Simulation summary

formula & space group & case & method & ΔH$_f$ [eV/atom] \\
\hline
SrCaSi$_2$O$_6$ & No. 225 & NSP calculation & r²SCAN & -3.0 \\